Simulation summary

With PBEsol, we obtain for AgCo4MnSe8 in F-43m a density of states N(E) averaged over approximately EF ± 0.4 eV of 0.379 states/eV per atom, a spin polarization near the Fermi level of 21.55 % and a highest spin moment of any atom of 3.551 μ_B.

Calculations on Ni7Pb in Fm-3m with PET-OMat-S (machine-learned potential) yield a softest optical mode frequency at q = 0 (negative if unstable) of 81.23 cm-1.

Calculations on MoPt4 in R-3m with HSE06 yield a density of states N(E) averaged over approximately EF ± 0.2 eV of 0.664 states/eV per atom.

Calculations on C18H14O2Se2 in P-1 (-0.75% biaxial strain in the (010) plane) with HSE06+D3(BJ) yield a calculated minimum vertical band gap of 1.485 eV.

With vdW-DF-cx, we obtain for La3RuSn in Pm-3m (4 GPa) a volume per atom of 29.7 Å³/atom.

Calculations on N in Immm (4.5 GPa) with HSE06+BSE yield a median of the optical transition energies of 12.90 eV.

Calculations on C16H12O2 in P2_1/c with r2SCAN+rVV10 (remark: doubtful) yield a CBM effective mass of 4.28 m_0.

With HSE06+D3, we obtain for La2In2O4I3Br in I4mm a volume per atom of 24.2 Å³/atom.

Calculations on Mo5Ru3Ni2 in Cm with BEEF-vdW (remark: doubtful: it includes the strain energy of another functional's geometry) yield an E_f of 0.11 eV/atom.

With optB88-vdW, we obtain for Pb2I3Br in P-3m1 (in the unit cell of Ba2I3Br) a CBM effective mass of 0.51 m_0.

Calculations on InAlB2P4 in I-42m with LAK yield a harmonic average of the effective mass of holes over crystal directions of 0.309 m_0.

With r2SCAN-L, we obtain for IrCo8 in I4/mmm (4 GPa) a magnetic moment of 1.56 Bohr magnetons per atom.

Calculations on Pb3Nb2ZrO9 in P-3m1 with MACE-MPA-0 (machine-learned potential) yield an elastic stiffness c44 of 56.59 GPa, a Poisson's ratio (Hill) of 0.356, a longitudinal sound speed in the polycrystalline material of 5.151 km/s, a transverse elastic wave velocity in the polycrystal of 2.438 km/s and a Debye temperature derived from elastic moduli of 336.9 K.

With r²SCAN, we obtain for Ca2HfSe4 in P2_1/m a CBM effective mass of 0.58 m_0.

With PBEsol, we obtain for Sr3HgSb2O9 in P-3m1 an E_f of -1.95 eV/atom.

With LDA, we obtain for FeMnPt3Ni in P4mm (remark: not the ground state) a density of states N(E) averaged over approximately EF ± 0.2 eV of 1.442 states/eV per atom, a spin polarization near the Fermi level of 17.70 %, a highest spin moment of any atom of 2.687 μ_B, a magnetocrystalline anisotropy energy (MAE, easy axis positive) of 0.190 meV/atom, a magnetocrystalline anisotropy energy per unit volume (positive values favor an easy axis) of 2.269 MJ/m³ and an element-resolved orbital moment for the most magnetic element of 0.077 μ_B.

With PBEsol, we obtain for an atomically thin sheet of SnMgSSe (+0.75% in-plane biaxial strain) a harmonic average of the effective mass of holes over crystal directions of 1.378 m_0, an E(ε) − E(0) of 0.919 meV/atom and an average in-plane stress (tensile positive) of 0.696 N/m.

Calculations on Sr2SnTe3 in P-3m1 with MACE-MPA-0 (machine-learned potential) yield a volume per atom of 36.5 Å³/atom.

With TASK, we obtain for CaAl2S4 in I422 (uniaxial strain ε = +0.8% along [100]) a CBM effective mass of 0.56 m_0.

With r2SCAN+rVV10, we obtain for Mo3VSe8 in P-6m2 (remark: doubtful: it includes the strain energy of another functional's geometry) an E_f of -0.77 eV/atom.

Calculations on W4SO7 in R3 with SG4 yield a volume per atom of 10.7 Å³/atom.

Calculations on an atomically thin sheet of InSiTe3 (+1.5% in-plane biaxial strain) with HSE06 yield a calculated electronic band gap of 1.48 eV.

With PBEsol, we obtain for Fe4Pd4Pt5 in I4/m an E_f of -0.14 eV/atom.

With r2SCAN+D3(BJ), we obtain for C20H14N2O8 in P-1 (4 GPa) a relative change in volume ΔV/V0 of -13.55 %.

Calculations on Co2CuSn4 in C2/m with PBEsol yield a volume per atom of 19.8 Å³/atom.

With SG4, we obtain for Na2AuCuSe2 in C2/m (remark: without LO-TO splitting) a highest optical phonon frequency at Γ of 326 cm-1.

Calculations on Ru2CuAl6 in C2/m (C2/m order) with optB88-vdW (remark: doubtful: it includes the strain energy of another functional's geometry) yield an E_f of -0.29 eV/atom.

Calculations on WFeIr2 in P4/mmm with LDA yield a density of states N(E) averaged over approximately EF ± 0.2 eV of 0.629 states/eV per atom and an average electron speed at the Fermi level of 4.160 10⁵ m/s.

Calculations on Cd2STe in R3m with Stillinger-Weber (force field) yield a volume per atom of 29.1 Å³/atom.

With PET-OMat-S (machine-learned potential), we obtain for CsCrSe2 in R-3m a G_Hill of 23.44 GPa, a Young's modulus E in the Hill approximation of 58.79 GPa, an elastic stiffness c11 of 75.61 GPa, an elastic stiffness c12 of 20.52 GPa, an elastic stiffness c13 of 22.19 GPa and an elastic stiffness c33 of 77.49 GPa.

With HISS, we obtain for Cu3In in Fm-3m a calculated electronic band gap of 0.00 eV.

Calculations on CoCuInSb in P2/m (uniaxial strain ε = -0.8% along [010]) with PBEsol yield a density of states N(E) averaged over approximately EF ± 0.2 eV of 0.532 states/eV per atom, an E(ε) − E(0) of 0.427 meV/atom and a uniaxial stress (tension positive) of -0.934 GPa.